Within GGA-PBEsol, ordered Ba$_{0.5}$Sr$_{0.5}$TiO$_{3}$ in I4mm (remark: doubtful) is found to have a directionally averaged hole effective mass (harmonic mean) of 1.159 mₑ.

La4Y2O9 in C2/m (-2.25% biaxial strain in the (001) plane) was studied in GGA-PBEsol, where its electron effective mass m* equals 1.18 mₑ.